Computed values

At the r²SCAN + spin-orbit coupling level, holes in beta-PbO2 (P4_2/mnm) (remark: The undoped crystal's own electrons and holes change the coefficient by 10 μV/K or more up to 10²⁰ per cm³ at 300 K, up to 10²¹ at 600 K and up to 10²¹ at 900 K, and the second set's often at heavier doping and lower temperature too. Those values, of which some even have their sign reversed, hang on the overlap, and on giving electrons and holes the same relaxation time. r2SCAN can close a real gap. HSE06 gives these bands a gap of 0.07 eV) shows a thermoelectric power (TEP) at 300 K with doping of 1e+18 per cubic centimetre of -25 μV/K, a thermoelectric power (TEP) at 300 K with doping of 1e+19 per cubic centimetre of -20 μV/K, a thermoelectric power (TEP) at 300 K with doping of 1e+20 per cubic centimetre of 25 μV/K and a thermoelectric power (TEP) at 300 K with doping of 1e+21 per cubic centimetre of 80 μV/K. According to HSE06 + spin-orbit coupling, holes in Cs2GeSe4 (C2/m) has a thermoelectric power (TEP) at 300 K with doping of 1e+18 per cubic centimetre of 549 μV/K, a thermoelectric power (TEP) at 300 K with doping of 1e+19 per cubic centimetre of 353 μV/K, a thermoelectric power (TEP) at 300 K with doping of 1e+20 per cubic centimetre of 169 μV/K and a thermoelectric power (TEP) at 300 K with doping of 1e+21 per cubic centimetre of 25 μV/K. At the r²SCAN + spin-orbit coupling level, holes in BeSnAsP (Cc) (remark: The undoped crystal's own electrons and holes change the coefficient by 10 μV/K or more up to 10¹⁸ per cm³ at 900 K, and the second set's often at heavier doping and lower temperature too. Those values hang on the gap, and on giving electrons and holes the same relaxation time. r2SCAN usually makes a gap too narrow. HSE06 gives these bands a gap of 1.34 eV) shows a thermoelectric power (TEP) at 300 K with doping of 1e+18 per cubic centimetre of 378 μV/K, a thermoelectric power (TEP) at 300 K with doping of 1e+19 per cubic centimetre of 202 μV/K, a thermoelectric power (TEP) at 300 K with doping of 1e+20 per cubic centimetre of 96 μV/K and a thermoelectric power (TEP) at 300 K with doping of 1e+21 per cubic centimetre of 37 μV/K. At the r²SCAN + spin-orbit coupling level, electrons in CaRu2P2 (I4/mmm) (remark: The undoped crystal's own electrons and holes change the coefficient by 10 μV/K or more up to 10²¹ per cm³ at 300 K, up to 10²¹ at 600 K and up to 10²¹ at 900 K, and the second set's often at heavier doping and lower temperature too. Those values hang on the overlap, and on giving electrons and holes the same relaxation time. r2SCAN can close a real gap. HSE06 gives these bands no gap) shows a thermoelectric power (TEP) at 300 K with doping of 1e+18 per cubic centimetre of -1 μV/K, a thermoelectric power (TEP) at 300 K with doping of 1e+19 per cubic centimetre of -1 μV/K, a thermoelectric power (TEP) at 300 K with doping of 1e+20 per cubic centimetre of -1 μV/K and a thermoelectric power (TEP) at 300 K with doping of 1e+21 per cubic centimetre of -1 μV/K.